When AlB$_{4}$P$_{5}$ in Cm is calculated with PET-OMat-S (machine-learned potential), the formation energy is -0.32 eV per atom.

When Ti$_{2}$CO in R$\bar{3}$m is calculated with MACE-MPA-0 (machine-learned potential), the formation energy is -1.88 eV per atom.

When Pt2Cd3Sn in R3m is calculated with PET-MAD-S 1.6 (machine-learned potential), the formation energy is -0.37 eV per atom.

We ran GGA-PBEsol on Ir$_{4}$ZrGa$_{3}$ in Im$\bar{3}$m and found that its formation energy is -0.50 eV per atom.

We ran r²SCAN on Fe$_{3}$CoPt$_{3}$Ni$_{5}$ in Pmmm (remark: doubtful: it includes the strain energy of another functional's geometry) and found that its formation energy is -0.20 eV per atom.

When PtNiGeSi in Pm is calculated with GGA-PBEsol (remark: doubtful: it includes the strain energy of another functional's geometry), the formation energy is -0.49 eV per atom.

When Ni$_{3}$Cu in Cmmm is calculated with BLYP (remark: doubtful: it includes the strain energy of another functional's geometry), the formation energy is 0.06 eV per atom.

We ran PET-OMat-S (machine-learned potential) on Sc$_{2}$MnSiN$_{4}$ in P$\bar{6}$m2 and found that its formation energy is -0.84 eV per atom.

When Rb5Ag3 in P3m1 is calculated with GGA-PBEsol (remark: doubtful: it includes the strain energy of another functional's geometry), the formation energy is 0.19 eV per atom.

When Ta$_{2}$WMoSe$_{8}$ in Imm2 is calculated with LDA (remark: doubtful: it includes the strain energy of another functional's geometry), the formation energy is -0.72 eV per atom.

We ran GGA-PBEsol on CaVO3 in Cmcm and found that its formation energy is -2.79 eV per atom.

We ran PBE+SOC on Pb2Zn2SSe3 in Pm (remark: doubtful: it includes the strain energy of another functional's geometry) and found that its formation energy is -0.45 eV per atom.

We ran r²SCAN on PtCu$_{2}$Al$_{3}$ in Fmm2 and found that its formation energy is -0.34 eV per atom.

When NbAs$_{2}$ in I4/mmm is calculated with PBE+D3(BJ), the formation energy is -0.48 eV per atom.

When Hf$_{2}$ZrTiN$_{4}$ in P2/m is calculated with GGA-PBEsol, the formation energy is -1.95 eV per atom.

When CsN$_{2}$ in I4/mmm is calculated with PET-OMAD-S (machine-learned potential), the formation energy is -0.24 eV per atom.